Simulation summary

1. PbGeTe6 (P4/mmm), +2.4% biaxial strain in the (110) plane, other dimensions held: r2SCAN meta-GGA (remark: doubtful) energy relative to the unstrained cell 10.81 meV/atom
2. Ga1 Sn1 Ti4 (P6̄m2), +1% biaxial strain in the (0001) plane, other dimensions held: r2SCAN meta-GGA mean distance to the nearest neighbour 2.711 Å, shortest distance from Sn to its first shell of neighbours 2.697 Å, longest distance from Sn to its first shell of neighbours 3.043 Å